Calculated properties

Formula; Symmetry; Functional; Calculated band gap [eV]
MgTiBeB₆; P6mm, no. 183; PBE; 0.00